Simulation summary

Ti$_{8}$C$_{3}$N$_{2}$ (space group No. 12) was studied in r2SCAN, where its interband ε$_{2}$ at 0.5 eV equals 47, its interband ε$_{2}$ at 0.75 eV equals 37, its interband ε$_{2}$ at 1 eV equals 30, its interband ε$_{2}$ at 1.25 eV equals 25, its interband ε$_{2}$ at 1.5 eV equals 24 and its interband ε$_{2}$ at 2 eV equals 20.
Ca$_{5}$AgAu$_{4}$ (space group No. 123) was studied in r2SCAN, where its interband ε$_{2}$ at 0.5 eV equals 6.2, its interband ε$_{2}$ at 0.75 eV equals 2.5, its interband ε$_{2}$ at 1 eV equals 2.4, its interband ε$_{2}$ at 1.25 eV equals 2.5, its interband ε$_{2}$ at 1.5 eV equals 3.4 and its interband ε$_{2}$ at 2 eV equals 5.9.
Ba$_{3}$Zn$_{2}$Bi$_{4}$ (space group No. 12) was studied in r2SCAN+rVV10, where its interband ε$_{2}$ at 0.5 eV equals 2.7, its interband ε$_{2}$ at 0.75 eV equals 3.9, its interband ε$_{2}$ at 1 eV equals 3.8, its interband ε$_{2}$ at 1.25 eV equals 3.9, its interband ε$_{2}$ at 1.5 eV equals 5.7 and its interband ε$_{2}$ at 2 eV equals 16.
Within r2SCAN, MgZrZn$_{4}$ (space group No. 191) is found to have an interband ε$_{2}$ at 3 eV of 17 and an interband ε$_{2}$ at 5 eV of 12.
CaRu$_{2}$Al$_{9}$ (space group No. 191) was studied in r2SCAN, where its interband ε$_{2}$ at 3 eV equals 22 and its interband ε$_{2}$ at 5 eV equals 8.9.
Sr$_{3}$Au$_{2}$Al$_{7}$ (space group No. 166) was studied in r2SCAN, where its interband ε$_{2}$ at 0.5 eV equals 81, its interband ε$_{2}$ at 0.75 eV equals 50, its interband ε$_{2}$ at 1 eV equals 37, its interband ε$_{2}$ at 1.25 eV equals 28, its interband ε$_{2}$ at 1.5 eV equals 23 and its interband ε$_{2}$ at 2 eV equals 18.
Within r2SCAN, Lu$_{3}$C$_{2}$H (space group No. 71) is found to have an interband ε$_{2}$ at 0.5 eV of 13, an interband ε$_{2}$ at 0.75 eV of 9.5, an interband ε$_{2}$ at 1 eV of 8.9, an interband ε$_{2}$ at 1.25 eV of 8.9, an interband ε$_{2}$ at 1.5 eV of 8.9 and an interband ε$_{2}$ at 2 eV of 8.7.
FeCo7 (space group P4/mmm) was studied in r2SCAN, where its interband ε$_{2}$ at 3 eV equals 17 and its interband ε$_{2}$ at 5 eV equals 4.3.
Within r2SCAN, ScHfIrPd (space group No. 216) is found to have an interband ε$_{2}$ at 3 eV of 6.7 and an interband ε$_{2}$ at 5 eV of 14.
Sr$_{2}$Rh$_{4}$Sn$_{3}$Ge (space group No. 115) was studied in r2SCAN, where its interband ε$_{2}$ at 0.5 eV equals 96, its interband ε$_{2}$ at 0.75 eV equals 51, its interband ε$_{2}$ at 1 eV equals 38, its interband ε$_{2}$ at 1.25 eV equals 30, its interband ε$_{2}$ at 1.5 eV equals 19 and its interband ε$_{2}$ at 2 eV equals 11.
Within r2SCAN+rVV10, AsP2 (space group C2/m) is found to have an interband ε$_{2}$ at 0.5 eV of 3.3, an interband ε$_{2}$ at 0.75 eV of 3.2, an interband ε$_{2}$ at 1 eV of 3.9, an interband ε$_{2}$ at 1.25 eV of 4.1, an interband ε$_{2}$ at 1.5 eV of 3.5 and an interband ε$_{2}$ at 2 eV of 4.2.
Within r2SCAN, Ta2Nb (space group I4/mmm) is found to have an interband ε$_{2}$ at 3 eV of 17 and an interband ε$_{2}$ at 5 eV of 19.
Au$_{2}$Ge$_{2}$Bi (space group No. 139) was studied in r2SCAN, where its interband ε$_{2}$ at 3 eV equals 11 and its interband ε$_{2}$ at 5 eV equals 5.7.
ScCuP$_{2}$ (space group No. 129) was studied in r2SCAN, where its interband ε$_{2}$ at 3 eV equals 15 and its interband ε$_{2}$ at 5 eV equals 7.9.
Within r2SCAN, ZrTaFe$_{2}$ (space group No. 123) is found to have an interband ε$_{2}$ at 3 eV of 20 and an interband ε$_{2}$ at 5 eV of 14.
Within r2SCAN, ScNbRu2 (space group P4/mmm) is found to have an interband ε$_{2}$ at 3 eV of 21 and an interband ε$_{2}$ at 5 eV of 17.